Task: estimate the HSE06 ΔSCF on r2SCAN geometries result for the H interstitial (H_i) in tetragonal strontium titanate in I4/mcm, no. 140 (charge +1, atom: O with 1 H at 0.97 Å, 2 Ti at 2.11 Å and 4 Sr at 2.65 to 3.03 Å, 1.0 Å from the defect) (remark: such values missed their lab check).
Answer: core-level O 1s binding-energy shift (relative to the same site in the perfect crystal) 2.18 eV and core-level O 1s binding-energy shift (relative to the mean over O's sites in the perfect crystal) 2.18 eV

Task: estimate the HSE06 ΔSCF on r2SCAN geometries result for an O atom (neighbours Ga at 1.81 Å (which has 4 O), Ga at 1.89 Å (4 O), In at 2.15 Å (6 O)) in amorphous InGaZnO4 generated with a cooling rate of 3 K/ps (pristine, quenched model 5) (remark: not checked against measurements; a learned potential made the glass).
Answer: core-level O 1s binding-energy shift (relative to its element's mean in the defect-free film) 0.40 eV

Q: What does HSE06 ΔSCF on r2SCAN+rVV10 geometries give for an O atom (in ClH3MoO3; bonded to H and Mo; accepting an H bond from O; one of 2 alike) of the adsorbed product of the step O-MoCl2(OH)2* + H2O → O-MoCl(OH)3* + HCl (earlier: MoCl5 binds at O-H and loses Cl as HCl, then H2O replaces the grafted group's Cl with OH, releasing HCl (twice)) on OH-terminated α-cristobalite SiO2(101) bearing 4.9 single Si–OH groups per square nanometer (coverage 0.61 × 10¹⁴ cm⁻²) (remark: not checked against measurements; the product may have lower forms)?
A: The core-level O 1s binding-energy shift (relative to O bonded to 2 H in gaseous H2O) is -2.51 eV.

Q: What does r2SCAN ΔSCF on HSE06 geometries give for an O atom (bonded to 3 Al at 1.76 to 1.84 Å; 2.2 Å from the defect's centre; 3.6 Å into the amorphous Al2O3 from the interface) at an O vacancy (charge 0; 5.1 Å into the amorphous Al2O3 from the interface) in a stack of amorphous Al2O3/amorphous InGaZn4O7 heterostructure (remark: atoms' shifts narrowly missed their lab check; one small model of the interface; includes this model's interface dipole)?
A: The core-level O 1s binding-energy shift (relative to the mean line inside the amorphous InGaZn4O7 without the defect) is 0.77 eV.

Q: What does r2SCAN ΔSCF on HSE06 geometries give for an O atom (bonded to 3 Al at 1.77 to 1.81 Å; 5.4 Å into the amorphous Al2O3 from the interface at the Ga face (0001) of Al0.25Ga0.75N) in a stack of Al2O3-covered Al0.25Ga0.75N(0001) (remark: atoms' shifts narrowly missed their lab check; one small model of the interface; the glass has partly ordered)?
A: The core-level O 1s binding-energy shift (relative to the mean line inside the amorphous Al2O3) is 0.44 eV.

Task: estimate the HSE06 ΔSCF result for an O atom (bonded to 3 Zr at 2.09 to 2.20 Å; 3.2 Å from the defect's centre; 2.5 Å into the amorphous ZrO2 from the interface) at an O vacancy (charge +2; 0.3 Å into the amorphous Al2O3 from the interface) in a stack of amorphous ZrO2 on amorphous Al2O3 (remark: atoms' shifts narrowly missed their lab check; one small model of the interface; includes a wider rearrangement of the stack; atoms move off their sites; the defect has rebonded away from its first site; not converged with the cell's size).
Answer: core-level O 1s binding-energy shift (relative to the mean line inside the amorphous ZrO2 without the defect) 0.68 eV

Task: estimate the HSE06 ΔSCF on r2SCAN geometries result for N on O's site next to a vacancy of O in alpha-Al2O3 in R-3c (charge +1, atom: O with 4 Al at 1.88 to 2.05 Å, 2.5 Å from the defect) (remark: such values missed their lab check).
Answer: core-level O 1s binding-energy shift (relative to the perfect crystal) 0.62 eV

Q: What does PBEsol ΔSCF on HSE06 geometries give for an O atom (bonded to 3 Hf at 1.97 to 2.17 Å; 2.1 Å from the defect's centre; 2.2 Å into the amorphous HfO2 from the interface) at an O vacancy (charge 0; 4.1 Å into the amorphous HfO2 from the interface) in a stack of amorphous HfO2/amorphous Al2O3 heterostructure (remark: atoms' shifts narrowly missed their lab check; one small model of the interface)?
A: The core-level O 1s binding-energy shift (relative to the mean line inside the amorphous HfO2 without the defect) is 0.42 eV, the initial-state part of the O 1s shift (relative to the mean line inside the amorphous HfO2 without the defect) is 0.47 eV and the final-state (screening) part of the O 1s shift (relative to the mean line inside the amorphous HfO2 without the defect) is -0.05 eV.

Task: estimate the r2SCAN ΔSCF result for an O atom (neighbours Ga at 1.86 Å (which has 4 O), Ga at 1.99 Å (4 O), Zn at 2.00 Å (4 O), In at 2.38 Å (5 O); 2.38 Å from the defect) at an O vacancy holding one H (charge +1; as H on metal; the missing O was bonded to 2 In and 1 Ga; nearest metals Ga at 1.8 Å, In at 2.1 Å, In at 2.2 Å, Ga at 3.1 Å and Ga at 3.2 Å) in a-In–Ga–Zn–O with cation ratio In:Ga:Zn = 1:3:2 (remark: not checked against measurements; a learned potential made the glass; without the cell's charged background, about 0.2 eV higher per unit of positive charge).
Answer: core-level O 1s binding-energy shift (relative to its element's mean in the defect-free film) 0.55 eV

Q: What does RPBE ΔSCF on r2SCAN+rVV10 geometries give for an O atom (in OH; bonded to H, and to Si and Co of the surface; donating an H bond to O) of reacted H2O2 (split into OH (on Si) and OH (on Co and Si)) on clean CoSi2(111) surface with Si–Co–Si trilayer termination (coverage 0.91 × 10¹⁴ cm⁻²) (remark: not checked against measurements; other products may be lower)?
A: The core-level O 1s binding-energy shift (relative to O bonded to H and O in gaseous H2O2, after adding the adsorbate-free surface's work function) is -4.09 eV.

Q: What does PBEsol ΔSCF on r2SCAN geometries give for Sn on Hf's site in monoclinic HfO2 in P21/c (charge 0, atom: O with 3 Hf at 2.11 to 2.20 Å and 1 Sn at 2.39 Å, 2.4 Å from the defect) (remark: such values missed their lab check)?
A: The core-level O 1s binding-energy shift (relative to the same site in the perfect crystal) is -0.28 eV and the core-level O 1s binding-energy shift (relative to the mean over O's sites in the perfect crystal) is -0.04 eV.

Task: estimate the r2SCAN ΔSCF result for an O atom (neighbours In at 2.06 Å (which has 4 O), In at 2.07 Å (5 O), In at 2.17 Å (5 O); 2.08 Å from the defect) at an O vacancy (charge +2; the missing O was bonded to 2 In and 1 Ga; nearest metals In at 2.3 Å, In at 2.4 Å, Ga at 2.6 Å, Zn at 3.4 Å and Ga at 3.5 Å) in a-In–Ga–Zn–O with cation ratio In:Ga:Zn = 3:1:2 (remark: not checked against measurements; a learned potential made the glass; without the cell's charged background, about 0.2 eV higher per unit of positive charge).
Answer: core-level O 1s binding-energy shift (relative to its element's mean in the defect-free film) 0.12 eV